DFT results

crystal; symmetry; case; functional; remark; result
In₂CrAlO₆; R3; -; DFT-r2SCAN; -; "elastic stiffness constant C33 253.5 GPa; elastic stiffness constant C44 101.7 GPa; largest on-site spin moment 2.567 μB; μ_orb of the most magnetic element -0.024 μB; VRH Poisson's ratio 0.280; aggregate compressional wave velocity VP 7.194 km/s"
Ga4Al3P7; R3; Ge substituting for P (site 3 of 3), 1 in 21; DFT-r2SCAN; -; "a-axis length 10.25 Å; c-axis length 9.477 Å; mean distance between the dopant and its 4 nearest neighbours 2.406 Å; ΔV/V (per-atom volumes) 0.655 %"
Ta₃V₃N₁₀; Amm2; -; MACE-MPA-0 (machine-learned potential); -; formation energy per atom -0.80 eV per atom
NbVI₆; P3̄1m; -; rVV10; doubtful: the moment doesn't fit the electron count, so bands are partly filled on this k-mesh; "D(E) averaged from about 0.4 eV below to about 0.4 eV above EF 0.678 states/eV per atom; spin polarization around the Fermi energy 60.61 %; largest on-site spin moment 2.206 μB"
Au₄Zn(101̄1) surface; R3̄m; film 10.0 angstroms in thickness; HSE12s; -; theoretical energy band gap 0.00 eV
Zr₃TiVN₅; Imm2; -; DFT-r2SCAN; not the ground state; "a-axis length 3.174 Å; b-axis lattice constant 4.467 Å; c-axis length 15.75 Å; mass density 6.582 g/cm3; average nearest-neighbor distance 2.214 Å; shortest nearest-neighbor distance 2.196 Å"
Ba₃Au₂Ge₄; C2/m; neutral antisite germanium on the gold sublattice, 27-atom supercell, referenced to the pure elements; DFT-PBEsol; -; energy of formation 0.35 eV
NaIBr₃; P1̄; -; GW (G₀W₀@r2SCAN); -; theoretical energy band gap 3.31 eV
NiAu₂Zn; P4mm; -; DFT (LDA); -; "D(E) averaged from about 0.2 eV below to about 0.2 eV above EF 0.403 states/eV per atom; Fermi velocity averaged over the Fermi surface 6.347 10⁵ m/s"
MgZr3Rh4; R-3m; -; SevenNet-l3i5 (machine-learned potential); without LO-TO splitting; top zone-centre optical mode 219 1/cm
LaFe₂Si(112̄0) surface; R3̄m; film 6.1 angstroms in thickness; PBEsol+DMFT; -; "largest long-lived d-shell local moment in the paramagnetic state 1.847 μB; largest instantaneous d-shell moment m_inst 2.348 μB; quasiparticle mass enhancement 1/Z 3.618"
magnesium germanide; P4/nmm; cadmium incorporated on the magnesium sublattice (12-fold site), 1 out of 16; r2SCAN+SOC; -; D(E) averaged from about 0.4 eV below to about 0.4 eV above EF 0.227 states/eV per atom
Mo₄SeTe₇; Cm; -; r2SCAN+rVV10; -; "a-axis length 28.84 Å; b-axis lattice constant 3.511 Å; c-axis length 6.080 Å"
La₅Pb₃C; P6₃/mcm; -; r2SCAN+SOC; -; D(E) averaged from about 0.4 eV below to about 0.4 eV above EF 0.740 states/eV per atom
TiVGe(001) surface; P4/nmm; film 7.0 angstroms in thickness; PET-OMat-S (machine-learned potential); -; surface energy per unit area 1.71 J/m^2
Ta5W2; R-3m; -; r2SCAN+rVV10; -; V/N 17.2 Å3/atom